DFT results

## BaCu3Zn2 (Cmcm)
r²SCAN results
plasma energy ħω_p: 3.72 eV
root mean square (RMS) electron velocity on the Fermi surface: 4.72 ×10⁵ m/s
interconnect figure of merit ρλ: 18.3 ×10⁻¹⁶ Ω m²
minimum unscreened plasma frequency: 2.90 eV
maximum plasma energy ħω_p: 4.24 eV
resistivity–mean free path product along the best axis: 14.9 ×10⁻¹⁶ Ω m²

## Cu3Fe2Pd4 (C2/m)
r²SCAN results
plasma energy ħω_p: 5.29 eV
root mean square (RMS) electron velocity on the Fermi surface: 5.81 ×10⁵ m/s
interconnect figure of merit ρλ: 12.9 ×10⁻¹⁶ Ω m²
minimum unscreened plasma frequency: 4.77 eV
maximum plasma energy ħω_p: 5.90 eV
resistivity–mean free path product along the best axis: 10.8 ×10⁻¹⁶ Ω m²

## CHf4N (I41md)
r²SCAN results
plasma energy ħω_p: 3.65 eV
root mean square (RMS) electron velocity on the Fermi surface: 4.43 ×10⁵ m/s
interconnect figure of merit ρλ: 17.0 ×10⁻¹⁶ Ω m²
minimum unscreened plasma frequency: 3.52 eV
maximum plasma energy ħω_p: 3.89 eV
resistivity–mean free path product along the best axis: 14.1 ×10⁻¹⁶ Ω m²

## Au8SiZn2 (Cm)
r²SCAN results
plasma energy ħω_p: 5.23 eV
root mean square (RMS) electron velocity on the Fermi surface: 9.23 ×10⁵ m/s
interconnect figure of merit ρλ: 17.2 ×10⁻¹⁶ Ω m²
minimum unscreened plasma frequency: 4.39 eV
maximum plasma energy ħω_p: 5.79 eV
resistivity–mean free path product along the best axis: 14.2 ×10⁻¹⁶ Ω m²

## Al2SY4 (C2/m)
r²SCAN results
plasma energy ħω_p: 2.30 eV
root mean square (RMS) electron velocity on the Fermi surface: 2.91 ×10⁵ m/s
interconnect figure of merit ρλ: 29.7 ×10⁻¹⁶ Ω m²
minimum unscreened plasma frequency: 1.15 eV
maximum plasma energy ħω_p: 3.41 eV
resistivity–mean free path product along the best axis: 14.5 ×10⁻¹⁶ Ω m²

## C2Hf4MgSn (P-6m2)
r²SCAN results
plasma energy ħω_p: 3.82 eV
root mean square (RMS) electron velocity on the Fermi surface: 5.88 ×10⁵ m/s
interconnect figure of merit ρλ: 20.8 ×10⁻¹⁶ Ω m²
minimum unscreened plasma frequency: 1.65 eV
maximum plasma energy ħω_p: 4.53 eV
resistivity–mean free path product along the best axis: 15.2 ×10⁻¹⁶ Ω m²

## Ir3La4 (R-3m)
r²SCAN results
plasma energy ħω_p: 3.33 eV
root mean square (RMS) electron velocity on the Fermi surface: 5.22 ×10⁵ m/s
interconnect figure of merit ρλ: 24.9 ×10⁻¹⁶ Ω m²
minimum unscreened plasma frequency: 2.96 eV
maximum plasma energy ħω_p: 3.50 eV
resistivity–mean free path product along the best axis: 22.6 ×10⁻¹⁶ Ω m²

## HfPt5Si (P4/mmm)
r²SCAN results
plasma energy ħω_p: 3.12 eV
root mean square (RMS) electron velocity on the Fermi surface: 6.25 ×10⁵ m/s
interconnect figure of merit ρλ: 38.6 ×10⁻¹⁶ Ω m²
minimum unscreened plasma frequency: 3.03 eV
maximum plasma energy ħω_p: 3.27 eV
resistivity–mean free path product along the best axis: 31.0 ×10⁻¹⁶ Ω m²

## NiTaV (Imma)
r²SCAN results
plasma energy ħω_p: 3.25 eV
root mean square (RMS) electron velocity on the Fermi surface: 2.29 ×10⁵ m/s
interconnect figure of merit ρλ: 11.7 ×10⁻¹⁶ Ω m²
minimum unscreened plasma frequency: 2.76 eV
maximum plasma energy ħω_p: 3.53 eV
resistivity–mean free path product along the best axis: 9.71 ×10⁻¹⁶ Ω m²

## Hf2Mn (P-3m1)
r²SCAN results
plasma energy ħω_p: 1.55 eV
root mean square (RMS) electron velocity on the Fermi surface: 2.28 ×10⁵ m/s
interconnect figure of merit ρλ: 51.2 ×10⁻¹⁶ Ω m²
minimum unscreened plasma frequency: 1.42 eV
maximum plasma energy ħω_p: 1.61 eV
resistivity–mean free path product along the best axis: 47.4 ×10⁻¹⁶ Ω m²

## Co2Ta3Zr (Fmm2)
r²SCAN results
plasma energy ħω_p: 2.98 eV
root mean square (RMS) electron velocity on the Fermi surface: 2.45 ×10⁵ m/s
interconnect figure of merit ρλ: 15.0 ×10⁻¹⁶ Ω m²
minimum unscreened plasma frequency: 2.62 eV
maximum plasma energy ħω_p: 3.22 eV
resistivity–mean free path product along the best axis: 12.9 ×10⁻¹⁶ Ω m²

## Co3Ti4V (Pmmm)
r²SCAN results
plasma energy ħω_p: 3.34 eV
root mean square (RMS) electron velocity on the Fermi surface: 2.97 ×10⁵ m/s
interconnect figure of merit ρλ: 14.7 ×10⁻¹⁶ Ω m²
minimum unscreened plasma frequency: 2.97 eV
maximum plasma energy ħω_p: 3.51 eV
resistivity–mean free path product along the best axis: 13.0 ×10⁻¹⁶ Ω m²

## Zr7Ni3 (P63mc)
r²SCAN results
plasma energy ħω_p: 1.48 eV
root mean square (RMS) electron velocity on the Fermi surface: 1.21 ×10⁵ m/s
interconnect figure of merit ρλ: 30.0 ×10⁻¹⁶ Ω m²
minimum unscreened plasma frequency: 1.43 eV
maximum plasma energy ħω_p: 1.50 eV
resistivity–mean free path product along the best axis: 29.0 ×10⁻¹⁶ Ω m²

## CoRu3As8 (P2/m)
r²SCAN results
plasma energy ħω_p: 1.24 eV
root mean square (RMS) electron velocity on the Fermi surface: 3.25 ×10⁵ m/s
interconnect figure of merit ρλ: 106 ×10⁻¹⁶ Ω m²
minimum unscreened plasma frequency: 0.55 eV
maximum plasma energy ħω_p: 1.82 eV
resistivity–mean free path product along the best axis: 49.6 ×10⁻¹⁶ Ω m²

## BaCa2Pt9 (R-3m)
r²SCAN results
plasma energy ħω_p: 3.41 eV
root mean square (RMS) electron velocity on the Fermi surface: 4.43 ×10⁵ m/s
interconnect figure of merit ρλ: 20.1 ×10⁻¹⁶ Ω m²
minimum unscreened plasma frequency: 2.14 eV
maximum plasma energy ħω_p: 3.89 eV
resistivity–mean free path product along the best axis: 15.7 ×10⁻¹⁶ Ω m²

## AlBa2Pt6Si (R-3m)
r²SCAN results
plasma energy ħω_p: 3.28 eV
root mean square (RMS) electron velocity on the Fermi surface: 3.68 ×10⁵ m/s
interconnect figure of merit ρλ: 23.1 ×10⁻¹⁶ Ω m²
minimum unscreened plasma frequency: 1.64 eV
maximum plasma energy ħω_p: 3.84 eV
resistivity–mean free path product along the best axis: 17.6 ×10⁻¹⁶ Ω m²

## CuLa2Sn3 (Fmmm)
r²SCAN results
plasma energy ħω_p: 2.45 eV
root mean square (RMS) electron velocity on the Fermi surface: 4.05 ×10⁵ m/s
interconnect figure of merit ρλ: 35.9 ×10⁻¹⁶ Ω m²
minimum unscreened plasma frequency: 2.20 eV
maximum plasma energy ħω_p: 2.75 eV
resistivity–mean free path product along the best axis: 30.6 ×10⁻¹⁶ Ω m²

## BaCa2Mg (P4mm)
r²SCAN results
plasma energy ħω_p: 2.62 eV
root mean square (RMS) electron velocity on the Fermi surface: 3.47 ×10⁵ m/s
interconnect figure of merit ρλ: 27.3 ×10⁻¹⁶ Ω m²
minimum unscreened plasma frequency: 2.09 eV
maximum plasma energy ħω_p: 2.85 eV
resistivity–mean free path product along the best axis: 24.7 ×10⁻¹⁶ Ω m²

## AlCo2La (P63/mmc)
r²SCAN results
plasma energy ħω_p: 3.85 eV
root mean square (RMS) electron velocity on the Fermi surface: 4.39 ×10⁵ m/s
interconnect figure of merit ρλ: 16.4 ×10⁻¹⁶ Ω m²
minimum unscreened plasma frequency: 3.18 eV
maximum plasma energy ħω_p: 4.14 eV
resistivity–mean free path product along the best axis: 14.9 ×10⁻¹⁶ Ω m²

## Ca2Ga2Ni3 (C2/m)
r²SCAN results
plasma energy ħω_p: 4.15 eV
root mean square (RMS) electron velocity on the Fermi surface: 4.78 ×10⁵ m/s
interconnect figure of merit ρλ: 14.7 ×10⁻¹⁶ Ω m²
minimum unscreened plasma frequency: 2.32 eV
maximum plasma energy ħω_p: 5.37 eV
resistivity–mean free path product along the best axis: 10.0 ×10⁻¹⁶ Ω m²

## Cu2Pd6Zn (Fmmm)
r²SCAN results
plasma energy ħω_p: 6.00 eV
root mean square (RMS) electron velocity on the Fermi surface: 5.74 ×10⁵ m/s
interconnect figure of merit ρλ: 9.12 ×10⁻¹⁶ Ω m²
minimum unscreened plasma frequency: 5.50 eV
maximum plasma energy ħω_p: 6.32 eV
resistivity–mean free path product along the best axis: 8.01 ×10⁻¹⁶ Ω m²

## RhScY (P-62m)
r²SCAN results
plasma energy ħω_p: 2.72 eV
root mean square (RMS) electron velocity on the Fermi surface: 2.21 ×10⁵ m/s
interconnect figure of merit ρλ: 16.0 ×10⁻¹⁶ Ω m²
minimum unscreened plasma frequency: 2.28 eV
maximum plasma energy ħω_p: 3.42 eV
resistivity–mean free path product along the best axis: 10.3 ×10⁻¹⁶ Ω m²

## Ge2Li7 (Cmmm)
r²SCAN results
plasma energy ħω_p: 2.47 eV
root mean square (RMS) electron velocity on the Fermi surface: 5.71 ×10⁵ m/s
interconnect figure of merit ρλ: 49.5 ×10⁻¹⁶ Ω m²
minimum unscreened plasma frequency: 1.18 eV
maximum plasma energy ħω_p: 3.57 eV
resistivity–mean free path product along the best axis: 26.0 ×10⁻¹⁶ Ω m²

## Co3Ir (Pmmm)
r²SCAN results
plasma energy ħω_p: 6.29 eV
root mean square (RMS) electron velocity on the Fermi surface: 5.01 ×10⁵ m/s
interconnect figure of merit ρλ: 7.19 ×10⁻¹⁶ Ω m²
minimum unscreened plasma frequency: 5.83 eV
maximum plasma energy ħω_p: 6.69 eV
resistivity–mean free path product along the best axis: 6.23 ×10⁻¹⁶ Ω m²